According to the RPA on a reaction (on r2SCAN's orbitals), K2LiRhH6 (Fm-3m) (reaction: release_H2) has an energy required to liberate one H2 molecule at the RPA level of 1.03 eV per molecule.

According to r2SCAN+U, Na6Li2Co5MnW6O28 (Cm) has a theoretical density of 5.31 g/cm³ and an energy above the convex hull of competing phases of 88 meV atom⁻¹.

At the r2SCAN+rVV10 level, CoAl2Se4 (P21/c) shows a heat of formation of -0.79 eV per atom.

According to r2SCAN, tetragonal Co4ZnS5 (No. 119) has a heat of formation of -0.59 eV per atom.